| compound | space group | system | theory | remark | result |
|---|---|---|---|---|---|
| SnGe | F-43m | - | PBE | doubtful | N(E) within ~0.4 eV of E$_F$ 0.079 states/eV per atom |
| Si$_3$C | No. 156 | - | LDA | - | N(E) within ~0.4 eV of E$_F$ 0.209 states/eV per atom |
| SnSi$_4$C$_2$Ge$_3$ | No. 8 | point defect $\mathrm{Sb_{Ge}}$ (site 3 of 3), 1 of 9 replaced | r2SCAN+D3(BJ)-ATM | - | N(E) within ~0.4 eV of E$_F$ 0.084 states/eV per atom |
| SrPtSb | P-6m2 | Sn substituting for Sb, under +0.75% of biaxial strain in the (0001) plane (on the ordered crystal's own axes), 25% Sn | AM05 | - | N(E) within ~0.4 eV of E$_F$ 0.500 states/eV per atom |
| aurostibite (AuSb$_2$) | - | point defect $\mathrm{Li_{Au}}$, 1 of 8 replaced | r²SCAN | - | N(E) within ~0.4 eV of E$_F$ 0.382 states/eV per atom |
| Ta$_2$PdS$_6$ | No. 12 | - | LDA | - | N(E) within ~0.4 eV of E$_F$ 0.151 states/eV per atom |
| MoSiAs | No. 129 | point defect $\mathrm{Sb_{Si}}$, 1 of 8 replaced | MS2 | - | N(E) within ~0.4 eV of E$_F$ 0.519 states/eV per atom |
| MgLu$_2$ | No. 155 | - | r2SCAN+rVV10 | - | N(E) within ~0.4 eV of E$_F$ 1.198 states/eV per atom |
| RuCuAg | No. 107 | - | PBE | - | N(E) within ~0.4 eV of E$_F$ 0.893 states/eV per atom |
| Ti3Co20B6 | Fm-3m | - | AM05 | - | N(E) within ~0.4 eV of E$_F$ 1.132 states/eV per atom; DOS spin polarization near E$_F$ -41.41 %; max. atomic spin moment m$_s$ 1.018 Bohr magnetons |
| L12 TiPd3 | Pm-3m | neutral O interstitial, 32-atom cell | PBE | - | N(E) within ~0.4 eV of E$_F$ 0.377 states/eV per atom |
| Au2ZnSiO4 | P-3m1 | S substituting for O (3-fold site), 1 in 16 | PBE+D3(BJ) | doubtful | N(E) within ~0.4 eV of E$_F$ 0.524 states/eV per atom |